First-principles data

Task: estimate the r2SCAN meta-GGA result for a Ga atom (bonded to 4 O; 3.87 Å from the defect) (the lower in shift of 2 such) at an O vacancy holding one H (charge +1; as H on metal; the missing O was bonded to 2 In and 1 Zn; nearest metals Zn at 1.8 Å, In at 2.1 Å, In at 2.1 Å, Ga at 3.3 Å and Zn at 3.5 Å) in amorphous InGaZnO4 (cooled at 3 K/ps) (remark: not checked against measurements; a learned potential made the glass; without the cell's charged background, about 0.2 eV higher per unit of positive charge; with the core hole its sign may differ).
Answer: initial-state Ga 1s core-level shift (CLS) from the mean Ga binding energy in the defect-free film -0.51 eV and initial-state chemical shift of the Ga 1s XPS binding energy from the same atom's defect-free value 0.05 eV

Q: What does r2SCAN meta-GGA give for a Ga atom (bonded to 5 O; 3.00 Å from the defect) at interstitial H (charge -1; as H on metal; nearest metals Ga at 1.5 Å, Ga at 2.3 Å, Ga at 3.0 Å, Ga at 3.4 Å and Ga at 3.5 Å) in amorphous Ga2O3 (remark: not checked against measurements; a learned potential made the glass; usually not the lowest form at this charge; includes a lasting rearrangement of the glass; without the cell's charged background, about 0.2 eV higher per unit of positive charge; with the core hole its sign may differ)?
A: The initial-state Ga 1s core-level shift (CLS) from the mean Ga binding energy in the defect-free film is 0.06 eV and the initial-state chemical shift of the Ga 1s XPS binding energy from the same atom's defect-free value is 0.15 eV.

Q: What does r2SCAN meta-GGA give for a Ga atom (bonded to 5 O; 3.83 Å from the defect) at interstitial H (charge -1; as a hydroxyl; nearest metals Ga at 2.4 Å, In at 2.4 Å, Ga at 2.6 Å, Ga at 2.7 Å and Ga at 3.3 Å) in non-crystalline In–Ga–Zn oxide with [In]:[Ga]:[Zn] = 1:4:1 (remark: not checked against measurements; a learned potential made the glass; metals trap two of the electrons, and in HSE06 such forms are almost never as stable as charge +1; includes a lasting rearrangement of the glass; without the cell's charged background, about 0.2 eV higher per unit of positive charge; with the core hole its sign may differ)?
A: The initial-state Ga 1s core-level shift (CLS) from the mean Ga binding energy in the defect-free film is -0.05 eV and the initial-state chemical shift of the Ga 1s XPS binding energy from the same atom's defect-free value is -0.24 eV.

Q: What does r2SCAN meta-GGA give for a Ga atom (bonded to 3 O and 1 H; to 4 O without the defect; 1.76 Å from the defect) at an O vacancy holding one H (charge +1; as H on metal; the missing O was bonded to 2 Ga and 1 Zn; nearest metals Ga at 1.8 Å, Ga at 2.1 Å, Ga at 3.2 Å, Zn at 3.4 Å and Zn at 3.4 Å) in amorphous In-Ga-Zn oxide (In:Ga:Zn = 1:1:2) (remark: not checked against measurements; a learned potential made the glass; includes a lasting rearrangement of the glass; without the cell's charged background, about 0.2 eV higher per unit of positive charge; with the core hole its sign may differ)?
A: The initial-state Ga 1s core-level shift (CLS) from the mean Ga binding energy in the defect-free film is 0.31 eV and the initial-state chemical shift of the Ga 1s XPS binding energy from the same atom's defect-free value is 0.66 eV.

Q: What does r2SCAN meta-GGA give for a Ga atom (bonded to 4 O; 3.51 Å from the defect) at an O vacancy holding two H (charge 0; as two H on metals; the missing O was bonded to 2 In, 1 Ga and 1 Zn; nearest metals In at 1.6 Å, Ga at 1.8 Å, Zn at 2.7 Å, In at 3.3 Å and Ga at 3.8 Å) in non-crystalline In–Ga–Zn oxide with [In]:[Ga]:[Zn] = 1:3:2 (remark: not checked against measurements; a learned potential made the glass; the structure isn't a minimum in HSE06; includes a lasting rearrangement of the glass; with the core hole its sign may differ)?
A: The initial-state Ga 1s core-level shift (CLS) from the mean Ga binding energy in the defect-free film is 0.43 eV and the initial-state chemical shift of the Ga 1s XPS binding energy from the same atom's defect-free value is 0.17 eV.

Q: What does r2SCAN meta-GGA give for a Ga atom (neighbours O at 1.82, 1.84, 2.05 and 2.07 Å; H at 1.68 Å; nearest metal Ga at 2.97 Å; 1.68 Å from the defect) at an O vacancy holding one H (charge -1; as H on metal; the missing O was bonded to 3 Ga; nearest metals Ga at 1.8 Å, Ga at 1.9 Å, Ga at 2.2 Å, Ga at 3.3 Å and Ga at 3.9 Å) in amorphous In-Ga oxide (In:Ga = 1:5) (remark: not checked against measurements; a learned potential made the glass; metals trap two of the electrons, and in HSE06 such forms are almost never as stable as charge +1; without the cell's charged background, about 0.2 eV higher per unit of positive charge; with the core hole its sign may differ)?
A: The initial-state Ga 1s core-level shift (CLS) from the mean Ga binding energy in the defect-free film is 0.23 eV and the initial-state chemical shift of the Ga 1s XPS binding energy from the same atom's defect-free value is 0.60 eV.

Q: What does r2SCAN meta-GGA give for a Ga atom (neighbours O at 1.83, 1.87 and 1.90 Å; H at 1.55 Å; nearest metal Ga at 3.16 Å; 1.55 Å from the defect) at an O vacancy holding two H (charge 0; as two H on metals; the missing O was bonded to 1 In, 2 Ga and 1 Zn; nearest metals Ga at 1.8 Å, Ga at 2.1 Å, In at 2.1 Å, Zn at 2.6 Å and Zn at 3.6 Å) in non-crystalline In–Ga–Zn oxide with [In]:[Ga]:[Zn] = 1:2:1 (remark: not checked against measurements; a learned potential made the glass; with the core hole its sign may differ)?
A: The initial-state Ga 1s core-level shift (CLS) from the mean Ga binding energy in the defect-free film is -0.26 eV and the initial-state chemical shift of the Ga 1s XPS binding energy from the same atom's defect-free value is -0.16 eV.

Task: estimate the r2SCAN meta-GGA result for a Ga atom (bonded to 4 O; 3.45 Å from the defect) at an O vacancy (charge 0; the missing O was bonded to 3 In and 1 Ga; nearest metals Ga at 1.8 Å, In at 1.8 Å, In at 2.2 Å, In at 2.5 Å and Ga at 3.3 Å) in amorphous In-Ga oxide (In:Ga = 1:1) (remark: not checked against measurements; a learned potential made the glass; with the core hole its sign may differ).
Answer: initial-state Ga 1s core-level shift (CLS) from the mean Ga binding energy in the defect-free film 0.20 eV and initial-state chemical shift of the Ga 1s XPS binding energy from the same atom's defect-free value -0.01 eV